Calculated properties

Formula; Space group; Functional; Result
AlRh5; Cmmm, orthorhombic; r2SCAN; maximum ρλ over the transport axes 15.2 ×10⁻¹⁶ Ω m²
Al12Cu7Ca2; P-3, trigonal; r2SCAN; maximum ρλ over the transport axes 20.1 ×10⁻¹⁶ Ω m²
Ho2Co3Ge5; C2/c; r2SCAN; "maximum ρλ over the transport axes 30.9 ×10⁻¹⁶ Ω m²; spin polarization of the current 37 %"
ScHfNi2Sb2; I-42d; r2SCAN; maximum ρλ over the transport axes 20.0 ×10⁻¹⁶ Ω m²